DFT results

| Crystal | Space group | Method | Remark | E_form [eV/atom] | experiment |
|---|---|---|---|---|---|
| Ta2TiSnS8 | P-1 | rVV10 | - | -1.02 | - |
| Ag4LaY | F-43m, No. 216 | PET-OMAD-S (machine-learned potential) | - | -0.21 | - |
| Ba3SnN | Pm-3m | vdW-DF2 | - | -0.65 | - |
| stannite Ag2ZnGeSe4 | - | r2SCAN meta-GGA | - | -0.37 | - |
| ordered Na0.5Rb0.5BiTe2 | C2, No. 5 | r²SCAN+D3(BJ)-ATM | doubtful: it includes the strain energy of another functional's geometry | -0.59 | - |
| Li2AcGaSe3S | Cm, No. 8 | r²SCAN+D3(BJ)-ATM+SOC | - | -1.59 | - |
| Ca3SeC3 | P-6m2, No. 187 | HSE06 hybrid DFT | - | -0.66 | - |
| SbB3N4 | P-4m2 | r2SCAN meta-GGA | doubtful | -0.39 | - |
| MgTiO3 | Cmc21, No. 36 | WC | doubtful: it includes the strain energy of another functional's geometry | -2.94 | MgTiO3 (R-3): formation enthalpy -1572.6 kJ/mol (298.15 K, solution calorimetry) |
| Rb2PoCl6 | I4/m | r2SCAN meta-GGA | - | -1.58 | - |
| MgTaIrZn | F-43m, No. 216 | PET-OMAD-S (machine-learned potential) | - | -0.30 | - |
| ordered In1.5Al0.5NSb | Pm, No. 6 | MACE-MPA-0 (machine-learned potential) | - | -0.13 | - |
| Sr2ZnO3 | Immm, No. 71 | r2SCAN meta-GGA | - | -2.45 | - |
| Pd5GaSe | P4/mmm, No. 123 | DFT (PBEsol) | - | -0.39 | - |
| LaAs2 | P21/m | DFT (PBEsol) | - | -1.02 | - |
| ordered GaP0.75As0.25 | R-3m, No. 166 | DFT-LDA | - | -0.07 | - |